compound; symmetry; method; result
CdP2O6; C2/c, monoclinic; r2SCAN; "self-trapped hole (STH) level above Ev 2.59 eV; STH binding energy 1.03 eV"
AlO(OH); Cmc21; r2SCAN+rVV10; "self-trapped hole (STH) level above Ev 2.92 eV; STH binding energy 0.71 eV"
scotlandite (PbSO3); -; r2SCAN; "self-trapped hole (STH) level above Ev 2.19 eV; STH binding energy 0.73 eV"
Ba3Dy2O5Cl2; I4/mmm, tetragonal; r2SCAN; "self-trapped hole (STH) level above Ev 1.88 eV; STH binding energy 0.59 eV"
SI2O6; C2/c, monoclinic; r2SCAN+rVV10; "self-trapped hole (STH) level above Ev 1.56 eV; STH binding energy 0.56 eV"
YBiO2Br2; P21/m; r2SCAN+rVV10; "self-trapped hole (STH) level above Ev 1.47 eV; STH binding energy 0.23 eV"
K2AsF5; Cmcm, orthorhombic; r2SCAN; "self-trapped hole (STH) level above Ev 3.85 eV; STH binding energy 1.79 eV"
Ca3GeO4Cl2; Pnma, orthorhombic; r2SCAN; "self-trapped hole (STH) level above Ev 3.01 eV; STH binding energy 1.07 eV"
BaBr2·2H2O; C2/c, monoclinic; r2SCAN; "self-trapped hole (STH) level above Ev 2.55 eV; STH binding energy 0.89 eV"
LiGaCl4; P21/c, monoclinic; r2SCAN; "self-trapped hole (STH) level above Ev 2.91 eV; STH binding energy 1.13 eV"
artroeite (PbAl(OH)2F3); -; r2SCAN+rVV10; "self-trapped hole (STH) level above Ev 2.58 eV; STH binding energy 0.78 eV; hole polaron migration barrier 0.30 eV"
BaSb2F12; P-1, triclinic; r2SCAN+rVV10; "self-trapped hole (STH) level above Ev 4.25 eV; STH binding energy 1.55 eV"